## Al5P2As3 (I-4m2)
PBE0 results
calculated band gap: 2.8 eV